First-principles data

r²SCAN + T-matrix and Boltzmann transport gives germanium substituting for gallium in GaP (gallium monophosphide) (charge state +1, free-carrier scattering neglected, defect concentration 1 × 10²⁰ cm⁻³) (remark: this method missed its lab check on dopants that give free carriers) a lattice thermal conductivity at 300 K (with only the defect's mass change) of 103 W/(m K).
PBEsol (partly with r²SCAN force constants) + T-matrix and Boltzmann transport gives bismuth substituting for gallium in GaN (gallium mononitride) (neutral defects, 1 × 10²⁰ cm⁻³, directionally averaged) (remark: the same calculation in r2SCAN missed its lab check) a lattice thermal conductivity at 300 K (with only the defect's mass change) of 101 W/(m K) and a lattice thermal conductivity at 300 K (with only the defect's force-constant change) of 102 W/(m K).
HSE06 (partly with r²SCAN force constants) + T-matrix and Boltzmann transport predicts that Cu on Ga's site in zinc-blende GaAs in F-43m (charge -2, no free-carrier scattering, 1e20 defects/cm³) (remark: the same calculation in r2SCAN missed its lab check on dopants that give free carriers; the defect's scattering is probably a little low; the change in the bonds probably reaches beyond the atoms calculated) has a lattice thermal conductivity at 300 K (free paths limited by boundaries to 20 nm) of 6.28 W/(m K), a lattice thermal conductivity at 300 K (free paths limited by boundaries to 100 nm) of 13.5 W/(m K) and a lattice thermal conductivity at 300 K (free paths limited by boundaries to 1000 nm) of 25.2 W/(m K).
r²SCAN + T-matrix and Boltzmann transport predicts that Rh on Si's site in 3C-SiC in F-43m (charge +1, no free-carrier scattering, 1e20 defects/cm³) (remark: this method missed its lab check on dopants that give free carriers; the defect's scattering is probably a little low; may not be converged in the phonon mesh) has a lattice thermal conductivity at 300 K (with only the defect's force-constant change) of 354 W/(m K).
r²SCAN + T-matrix and Boltzmann transport predicts that fluorine in an interstitial position in zincblende GeSi (ordered model, q = -1, without phonon-carrier scattering) (remark: this method missed its lab check on dopants that give free carriers; the real, disordered material conducts heat much less well) has a lattice thermal conductivity at 300 K (1e17 defects/cm³) of 128 W/(m K), a lattice thermal conductivity at 300 K (1e18 defects/cm³) of 127 W/(m K), a lattice thermal conductivity at 300 K (1e19 defects/cm³) of 121 W/(m K), a lattice thermal conductivity at 300 K (1e20 defects/cm³) of 87.1 W/(m K) and a lattice thermal conductivity at 300 K (1e21 defects/cm³) of 38.4 W/(m K).
HSE06 (partly with r²SCAN force constants) + T-matrix and Boltzmann transport predicts that iron substituting for aluminum in alpha-aluminium oxide (1×10^20 uncharged defects per cm³, each with 5 unpaired electrons) (remark: the same calculation in r2SCAN missed its lab check; leaves out scattering by the defect's spin or reorientation) has a lattice thermal conductivity at 300 K (perpendicular to c) of 32.9 W/(m K) and a lattice thermal conductivity at 300 K (along c) of 33.9 W/(m K).
r²SCAN + T-matrix and Boltzmann transport predicts that antimony substituting for indium in InAs (indium monoarsenide) (charge state +2, free-carrier scattering neglected, defect concentration 1 × 10²⁰ cm⁻³) (remark: this method missed its lab check on dopants that give free carriers; the defect's scattering is probably a little low; the host's gap nearly or wholly closes in this functional) has a lattice thermal conductivity at 300 K (with only the defect's force-constant change) of 19.3 W/(m K).
HSE06 (partly with r²SCAN force constants) + T-matrix and Boltzmann transport gives yttrium substituting for indium in InP (indium monophosphide) (1 × 10²⁰ neutral defects per cubic centimeter) (remark: the same calculation in r2SCAN missed its lab check) a lattice thermal conductivity at 300 K (free paths limited by boundaries to 20 nm) of 4.31 W/(m K), a lattice thermal conductivity at 300 K (free paths limited by boundaries to 100 nm) of 10.0 W/(m K) and a lattice thermal conductivity at 300 K (free paths limited by boundaries to 1000 nm) of 19.4 W/(m K).
r²SCAN + T-matrix and Boltzmann transport predicts that the As vacancy in c-boron monoarsenide (charge state +1, free-carrier scattering neglected) (remark: this method missed its lab check on dopants that give free carriers; a lower structure may have been missed; this charge state may not be the stable one) has a lattice thermal conductivity at 300 K (1e17 defects/cm³) of 1400 W/(m K), a lattice thermal conductivity at 300 K (1e18 defects/cm³) of 1050 W/(m K), a lattice thermal conductivity at 300 K (1e19 defects/cm³) of 366 W/(m K) and a lattice thermal conductivity at 300 K (1e20 defects/cm³) of 98.1 W/(m K).
PBEsol (partly with r²SCAN force constants) + T-matrix and Boltzmann transport predicts that arsenic substituting for phosphorus in zincblende boron monophosphide (1 × 10²⁰ neutral defects per cubic centimeter) (remark: the same calculation in r2SCAN missed its lab check) has a lattice thermal conductivity at 300 K (with only the defect's mass change) of 208 W/(m K) and a lattice thermal conductivity at 300 K (with only the defect's force-constant change) of 478 W/(m K).
PBEsol (partly with r²SCAN force constants) + T-matrix and Boltzmann transport gives hydrogen substituting for oxygen in beta-gallia (threefold-coordinated O site with two tetrahedral Ga neighbors, +1 charge state, free-carrier scattering neglected, defect concentration 1×10²⁰ cm⁻³, directionally averaged) (remark: the same calculation in r2SCAN missed its lab check on dopants that give free carriers; the defect's scattering is probably a little low) a lattice thermal conductivity at 300 K (free paths limited by boundaries to 20 nm) of 5.31 W/(m K), a lattice thermal conductivity at 300 K (free paths limited by boundaries to 100 nm) of 8.47 W/(m K) and a lattice thermal conductivity at 300 K (free paths limited by boundaries to 1000 nm) of 12.8 W/(m K).
PBEsol (partly with r²SCAN force constants) + T-matrix and Boltzmann transport predicts that arsenic substituting for silicon in beta-trisilicon tetranitride (charge state +1, free-carrier scattering neglected, defect concentration 1 × 10²⁰ cm⁻³) (remark: the same calculation in r2SCAN missed its lab check on dopants that give free carriers; the defect's scattering is probably a little low; this method makes the pure crystal's conductivity far too high) has a lattice thermal conductivity at 300 K (perpendicular to c) of 72.7 W/(m K) and a lattice thermal conductivity at 300 K (along c) of 139 W/(m K).